1. GeTe [R3m], polar rhombohedral structure, in biaxial tension in (0001), equal strains in the plane, free along its normal: r²SCAN (remark: past the first instability in r2SCAN) bond distance r_Ge–Te (bond with the largest elongation, ε_biaxial = 4%) 2.876 Å, bond distance r_Ge–Te (bond with the largest elongation, ε_biaxial = 6%) 2.907 Å, bond distance r_Ge–Te (bond with the largest elongation, ε_biaxial = 8%) 2.937 Å, bond distance r_Ge–Te (bond with the largest elongation, ε_biaxial = 10%) 2.966 Å, bond distance r_Ge–Te (bond with the largest elongation, ε_biaxial = 12%) 2.996 Å, bond distance r_Ge–Te (bond with the largest elongation, ε_biaxial = 14%) 3.036 Å